Computed values

Crystal & Case & Method & Remark & Piezoelectric modulus d33,f of a laterally clamped film along the surface normal [pm/V] \\
\hline
polar orthorhombic Hf0.5Zr0.5O2 (space group 29) with cation-site Ca at 3.12% and compensating O vacancies on 1.56% of the O sublattice & single-domain (001) epitaxial film at -3% in-plane biaxial strain, single Zr16Hf15CaO63 SQS, 1 ∥ long axis, 3 ∥ polarization defined relative to the fluorite phase & r2SCAN & not checked against measurements; functionals disagree widely & -0.57 \\